A C atom (in C2H3O2; bonded to 3 H and C) of reacted acetic acid (split into C2H3O2 (on Mg) and H (on O)) on MgO(100) (clean surface) (adsorption density 0.71 nm⁻²) was studied in r2SCAN ΔSCF on r2SCAN+rVV10 geometries (remark: not checked against measurements; other products may be lower), where its C 1s core-level shift with respect to C bound to 3 H and another C in gaseous AcOH equals -1.73 eV, its initial-state C 1s CLS vs. C with 3 H and one C as nearest neighbors in AcOH vapor equals -0.82 eV and its ΔBE_final-state(C 1s) vs. C bonded to 3 H and C in AcOH(g) equals -0.91 eV.
cyclo[CH₂CHCHCH₂CHCHCHCH]* → cyclo[CH₂CHCHCHCHCHCHCH]* + H* on Cu(111) was studied in harmonic transition-state theory on optB88-vdW//rev-vdW-DF2 (remark: the same calculation in rev-vdW-DF2 missed its lab check on barriers), where its 200 °C forward rate constant, log10(k/s⁻¹) equals 7.8, its 300 °C forward rate constant, log10(k/s⁻¹) equals 8.9, its 400 °C forward rate constant, log10(k/s⁻¹) equals 9.6, its 300 °C reverse rate constant per site at unit coverages, log10(k/s⁻¹) equals 6.9 and its log10 of the probability of reaction per surface impingement from the gas at 300 °C equals -2.2.
Within ωB97X-D3(BJ), the gas-phase protolysis Rh(cod)Cp + HCOOH → Rh(HCOO)(cod) + CpH (cod: 1,5-cyclooctadiene) is found to have an entropy of the singlet transition state relative to the separated reactants at 298 K and 1 bar of -177.2 J/(mol K) and a vibrational zero-point component of Δ‡H on the singlet PES referenced to the separated reactants of -10.4 kJ mol⁻¹.
Ti(cyclo[CCHCHCHCH])Cp adsorbed on N/Ti-terminated TiN(100) was studied in rev-vdW-DF2 (remark: this method missed its lab check), where its reaction energy of formation from solid titanium, gaseous CH₄ and gaseous H₂ equals 9.74 eV.
Co(0001) with adsorbed CF₃ was studied in r2SCAN+rVV10//rev-vdW-DF2 (remark: the same calculation in rev-vdW-DF2 missed its lab check), where its ΔE_f (vs. HF(g), CH₄(g), H₂(g)) equals 2.52 eV.
An O interstitial defect in cubic tantalum carbide in Fm3̄m, no. 225 (energetically preferred site, O with 1 neighboring C) was studied in DFT (r2SCAN), where its O vibrational energy ħω (lowest of three modes, frozen host lattice) equals 70 meV, its second-lowest of the three local vibrational mode energies of O (host atoms fixed) equals 70 meV and its vibrational quantum hν of O in a rigid host (stiffest of three modes) equals 99 meV.
Within B2GP-PLYP-D3(BJ)//ωB97X-D3(BJ), the reaction SiOFBr(g) + e⁻ → SiOBr⁻(g) + F(g) (remark: not checked against measurements) is found to have a thermodynamic threshold (T = 0 K) of 2.81 eV.
Ru(0001) with one in four surface atoms substituted by Ni was studied in r2SCAN+rVV10 (remark: the added element's arrangement is assumed), where its d-band center of surface-layer Ni relative to the Fermi level equals -1.58 eV and its d-band center of surface-layer Ru relative to the Fermi level equals -1.55 eV.
Within r2SCAN+rVV10, the reaction Hf(NMe2)4 → HfC8H24N4(H)* (in which the surface's O-H bond parts, with what it took from the surface in brackets; Hf(NMe2)4 = tetrakis(dimethylamido)hafnium) at a full inhibitor layer of hexanethiol (bound by HexSH + OH* → C6H13S* + H2O; 4.2 per nm²) on non-crystalline HfO₂ with 6.7 surface OH groups per square nanometer (1.19 nm² supercell) (remark: not checked against measurements; one patch of a glass that a learned potential made; other bonds change too) is found to have an energy of the adsorbed products relative to the separated reactants of -0.45 eV.
the cleavage of the Si-N bond in SiF₃-NH₂ (a Si3N4 model cluster) by aqueous F⁻ (associative pathway, 3 additional explicit waters, etchant concentration 1 mol/L) was studied in r2SCAN-D4/SMD//B3LYP-D4 (remark: this method missed its lab check; no saddle was found, so a constrained structure stands in for it; in ωB97M-V/SMD it lies below a neighboring minimum, so is no barrier from that side), where its Gibbs free energy change at 25 °C from the separated reactants to transition state 1 (Si-F bond-forming step) equals 23.9 kJ mol⁻¹.
The reaction O-H* + HfCp(NMe2)3 → O-Hf(C5H5)(NMe2)2* + HNMe2 (HfCp(NMe2)3 = (cyclopentadienyl)tris(dimethylamido)hafnium) on hydroxylated monoclinic ZrO2(-111), with 4.5 bridging OH per nm² (1.33 nm² cell) was studied in r2SCAN+rVV10 (remark: not checked against measurements), where its energy of the adsorbed products relative to the separated reactants equals -4.14 eV, its reaction energy between isolated reactants and isolated products equals -2.75 eV and its reaction energy for desorption of the gaseous product equals 1.38 eV.
Within scalar-relativistic r2SCAN, the Mg + Ar system (two neutral atoms in free space) (unrestricted formalism, lowest electronic state obtained) is found to have a ⟨S²⟩ value at R = 0.9 Å of 0.00, a ⟨S²⟩ value at R = 1 Å of 0.00, a ⟨S²⟩ value at R = 1.1 Å of 0.00, a ⟨S²⟩ value at R = 1.2 Å of 0.00, a ⟨S²⟩ value at R = 1.3 Å of 0.00 and a ⟨S²⟩ value at R = 1.4 Å of 0.00.
Within ωB97M-V//ωB97X-D3(BJ), gaseous SnBr4 (name: tin tetrabromide) is found to have a Br 4p contribution to the orbital from which the electron is removed in vertical ionisation of 99 % and an RMS radius of the orbital vacated by vertical ionization of 2.1 Å.
Within ωB97M-V//r2SCAN+rVV10, the reaction Al* + 3 F* + 2 SiH4(g) → Al vacancy + AlH2F(g) + 2 SiH3F(g) at a top Al atom (originally bonded to 5 F) on amorphous form of AlF₃ (1.39 nm² surface cell) (remark: r2SCAN+rVV10 missed its lab check on which materials etch; one site of one small amorphous model) is found to have an energy of the overall reaction per atom removed of 5.25 eV.
An O atom (neighbours In at 2.07 Å (which has 4 O), Ga at 2.07 Å (5 O), Zn at 2.09 Å (4 O), Zn at 2.13 Å (3 O); 2.93 Å from the defect) at an O vacancy (charge +1; the missing O was bonded to 1 In and 2 Zn; nearest metals Zn at 1.7 Å, In at 2.2 Å, Zn at 2.3 Å, Zn at 3.7 Å and In at 4.0 Å) in amorphous InGaZnO4 of low density (5.24 g/cm³) was studied in LAK on r2SCAN geometries (remark: not checked against measurements; a learned potential made the glass; this form is never the stable one in HSE06), where its ¹⁷O isotropic hyperfine coupling constant equals -31.9 MHz, its ¹⁷O hyperfine tensor eigenvalue closest to zero equals -23.5 MHz, its principal value of A(¹⁷O) with the second-largest magnitude equals -23.8 MHz and its largest-magnitude principal value of the ¹⁷O hyperfine tensor equals -48.3 MHz.
Within DFT (r2SCAN), a Ga atom (bonded to 4 O; 4.00 Å from the defect) at an O vacancy (charge +2; the missing O was bonded to 4 In; nearest metals In at 2.4 Å, In at 2.5 Å, In at 2.6 Å, In at 3.1 Å and In at 3.2 Å) in amorphous indium-gallium oxide (3:1 In:Ga) (remark: such values missed their lab check; a learned potential made the glass; includes a lasting rearrangement of the glass) is found to have a gallium-71 quadrupolar coupling C_Q of -13.1 MHz and a quadrupolar asymmetry of 0.51.
An O atom (bonded to 2 In and 1 Zn at 1.92 to 2.04 Å) in In-Ga-Zn oxide (amorphous, 4:1:1 metal atomic ratio) (pristine, quenched model 2) was studied in r2SCAN with semicore states (remark: such values missed their lab check; a learned potential made the glass), where its C_Q(¹⁷O) equals 4.86 MHz.
The reaction O-H* + Mo(NtBu)2(NMe2)2 → O-Mo(NtBu)2(NMe2)* + HNMe2 (Mo(NtBu)2(NMe2)2 = bis(tert-butylimido)bis(dimethylamido)molybdenum) at a full inhibitor layer of bis(dimethylamino)dimethylsilane (bound by SiMe2(NMe2)2 + H* → SiC4H12N* + C2H7N; 1.8 per nm²) on amorphous Al2O3 with 7.2 OH per nm² (1.11 nm² cell, gas at 10 Pa) was studied in transition-state theory on rev-vdW-DF2//r2SCAN+rVV10 (remark: not checked against measurements; an unconfirmed saddle; crowded by its periodic images; one patch of a glass that a learned potential made; the separated products may be too high; the slab has a lower form; with estimated vibrations), where its log10 of the net rate per site in s⁻¹ at 150 °C, ignoring competing reactions equals -16.0, its log10 of the net rate per site in s⁻¹ at 250 °C, ignoring competing reactions equals -14.2 and its log10 of the net rate per site in s⁻¹ at 350 °C, ignoring competing reactions equals -12.9.
A N interstitial defect in 4H-silicon carbide in P6₃mc, no. 186 (4H polytype, charge +2, spin 1/2, about Cs symmetry, nucleus: Si with 4 C at 1.84 to 1.90 Å, 2.67 Å from the atom with the most spin) was studied in hybrid DFT (HSE06) (remark: the isotropic part lacks core polarization), where its ²⁹Si isotropic hyperfine coupling constant equals -32.2 MHz and its anisotropic HF interaction constant b for ²⁹Si (defined by A∥ = a + 2b) equals -13.6 MHz.
Within DFT (r2SCAN), orthorhombic magnesium plumbide in Pnma, no. 62 (geometry optimized at the r²SCAN level, axis convention b < a < c) is found to have a ballistic-limit conductance per cross-sectional area, current crossing the (001) plane of 0.215 ×10¹⁵ S/m², a ballistic-limit conductance per cross-sectional area, current crossing the (100) plane of 0.252 ×10¹⁵ S/m², a ballistic-limit conductance per cross-sectional area, current crossing the (010) plane of 0.269 ×10¹⁵ S/m², a ballistic-limit conductance per cross-sectional area, current crossing the (110) plane of 0.278 ×10¹⁵ S/m², a ballistic-limit conductance per cross-sectional area, current crossing the (101) plane of 0.244 ×10¹⁵ S/m² and a ballistic-limit conductance per cross-sectional area, current crossing the (011) plane of 0.269 ×10¹⁵ S/m².
Within ωB97M-V//ωB97X-D3(BJ), the reaction NbH₅(g) + e⁻ → NbH₄(g) + H⁻(g) (remark: not checked against measurements) is found to have a thermodynamic threshold (T = 0 K) of 1.56 eV.
hexagonal YNiAl in P6̄2m, no. 189 (r2SCAN-optimized geometry) was studied in PBEsol + Boltzmann transport with a constant mean free path (remark: not checked against measurements), where its transverse orbital magnetoresistance Δρ/ρ at Bλ = 100 T nm (averaged over three axes) equals 2.0 %, its transverse orbital magnetoresistance Δρ/ρ at Bλ = 1000 T nm (averaged over three axes) equals 53 %, its orbital Δρ/ρ (B ∥ I, three-axis average, Bℓ = 100 T nm) equals 1.1 % and its orbital Δρ/ρ (B ∥ I, three-axis average, Bℓ = 1000 T nm) equals 25 %.
a threefold-coordinated Ga atom with one dangling bond and three N neighbours, near the interface between Al₂SiO₅ and GaN(0001) (GaN side, 0.8 Å from interface 1 (Ga-polar (0001) GaN/Al₂SiO₅), E_F = 0 at the VBM of GaN, molecular H₂ reservoir) was studied in hybrid DFT (HSE06) (remark: one site in one model; not checked against measurements), where its E_form(q = +1) with respect to the H-passivated site equals -2.07 eV, its E_form(q = 0) with respect to the H-passivated site equals 0.85 eV and its E_form(q = -1) with respect to the H-passivated site equals 4.38 eV.
Within PBEsol ΔSCF on r2SCAN+rVV10 geometries, a surface Si atom (bonded to 3 Co and 3 Si, and to F of the adsorbate; 0.6 Å above the adsorbate-free surface's top heavy atom) beside reacted MoF6 (split into F4Mo (on Co and Si) and 2 × F (on Si)) on pristine CoSi₂(111) terminated by a complete Si–Co–Si triple layer (adsorption density 0.91 nm⁻²) (remark: its lab check passed, but had no case like this; other products may be lower) is found to have an E_B(Si 2p3/2) (E_F = 0, calibrated to one experimental line) of 100.53 eV and a binding energy offset of the silicon 2p3/2 photoemission peak from the substrate's own peak of 0.96 eV.
the gas-phase fragmentation of POBr₃⁺ to Br⁺ and neutral POBr₂ was studied in ωB97M-V//ωB97X-D3(BJ) (remark: not checked against measurements), where its energy change on dissociation at 0 K equals 3.91 eV.
Within PBEsol ΔSCF on r2SCAN+rVV10 geometries, a Ga atom (in C2H6Ga; bonded to 2 C, and to 2 O of the surface) of reacted GaMe3 (split into C2H6Ga (on O) and CH3 (on Zn)) on hydroxylated wurtzite ZnO(0001) (5.6 bridging OH/nm²) (adsorption density 0.92 nm⁻²) (remark: not checked against measurements; the slab has an unscreened polarization field; other products may be lower) is found to have a Ga 2p3/2 core-level shift with respect to Ga bound to 3 C in gaseous Ga(CH3)3 of -2.81 eV.
Within HSE06 on r2SCAN+rVV10 geometries, perovskite BaTiO3 with 2 Zr for Ti in 8 formula units (one quasi-random cell, stress-free) (remark: not checked against measurements) is found to have a formation energy relative to 0.75 perovskite BaTiO₃ + 0.25 perovskite BaZrO₃ of 7.2 meV per formula unit.
Within CCSD(T)//ωB97X-D3(BJ), the gas-phase dissociation Se(OEt) → Se + OEt (remark: not checked against measurements; a structure keeps a stray imaginary mode) is found to have a ΔE_diss(0 K) of 2.38 eV.
HfCl4 adsorbed on disordered RuO₂ layer on Ru(0001), with 3.8 OH per nm² (a model of ruthenium's native oxide) (1.57 nm² supercell) was studied in r2SCAN+rVV10 (remark: includes a change of the surface's moments; one patch of a glass that a learned potential made), where its Δμ per cell on adsorption (positive for positive end outward) equals -0.51 e Å, its ΔWF upon adsorption equals 0.59 eV, its ΔE_ZPE of adsorption equals 0.03 eV and its harmonic ΔS of adsorption at 250 °C and 1 bar equals -182 J/(mol K).
Within PBEsol on HSE06 geometries, interstitial N in wurtzite GaN in P63mc (charge +2, spin 1/2, about C1 symmetry, nucleus: Ga with 4 N at 1.89 to 2.05 Å, 2.77 Å from the atom with the most spin) is found to have a nuclear quadrupole coupling constant (NQCC) of gallium-69 of 64.1 MHz and a site spin magnetisation (Voronoi-cell integration) of 0.038 electrons.
the reaction Al(CH3CH(CH2)CH3)(Cp)* → Al(CH3CH(CH2)CH3)* + (Cp)* on Al-terminated RuAl(100) was studied in optB88-vdW//rev-vdW-DF2 (remark: the same calculation in rev-vdW-DF2 missed its lab check), where its intrinsic activation energy of the surface step, from the adsorbed reactant equals 0.61 eV.
Within r2SCAN+rVV10, an F atom (bonded to C, and to Mo of the surface; F-C 1.54 Å, F-surface Mo 2.28 Å) of intact adsorbed hexafluorobutadiene on clean (110) surface of molybdenum (adsorption density 0.89 nm⁻²) (remark: at best metastable, as a reacted form is lower) is found to have a height above the topmost non-hydrogen atom of the adsorbate-free surface of 2.2 Å.